Simulation summary

DFT (PBE) run on CoAg2Al5 in P-3m1, +0.8% uniaxial strain along [0001] finished: magnetic moment = 0.08 μB/atom
r2SCAN meta-GGA run on CsTlIBr in P4/mmm, #123 finished: hole mass (harmonic mean over directions) = 0.613 m_e